Calculated properties

1. trigonal Y₃As₂Bi (P3̄m1, #164), (101̄0)-oriented surface, film 14.3 angstroms in thickness: WC near-Fermi-level density of states (DOS, window half-width ≈ 0.2 eV) 0.294 states/eV per atom
2. rhombohedral CuGaSn (R3̄m, #166), (112̄0)-oriented surface, film 10.7 angstroms in thickness: GGA-PBEsol (remark: doubtful) near-Fermi-level density of states (DOS, window half-width ≈ 0.2 eV) 0.354 states/eV per atom
3. AgCu9 (P4/mmm), (110) surface, 7.3 Å film: LDA near-Fermi-level density of states (DOS, window half-width ≈ 0.2 eV) 0.342 states/eV per atom
4. cubic USb (uranium antimonide) (Pm3̄m, #221), (110)-oriented surface, film 13.0 angstroms in thickness: rVV10 near-Fermi-level density of states (DOS, window half-width ≈ 0.2 eV) 1.622 states/eV per atom, spin polarization P close to the Fermi level 81.63 %, largest on-site spin moment 2.631 μ_B
5. Pu2O3 (P-3m1): GGA-PBEsol (remark: doubtful) near-Fermi-level density of states (DOS, window half-width ≈ 0.2 eV) 1.914 states/eV per atom, spin polarization P close to the Fermi level 100 %
6. Ba2TaS2Se2 (I4/mmm), (100) surface, 11.9 Å film: rev-vdW-DF2 near-Fermi-level density of states (DOS, window half-width ≈ 0.2 eV) 0.431 states/eV per atom
7. Fe5Co2 (R-3m): vdW-DF2 near-Fermi-level density of states (DOS, window half-width ≈ 0.2 eV) 0.768 states/eV per atom, spin polarization P close to the Fermi level -3.26 %, largest on-site spin moment 2.565 μ_B
8. rhombohedral SrRh₂Zn (R3̄m, #166), (112̄0)-oriented surface, film 10.9 angstroms in thickness: r2SCAN+D3(BJ)-ATM near-Fermi-level density of states (DOS, window half-width ≈ 0.2 eV) 0.815 states/eV per atom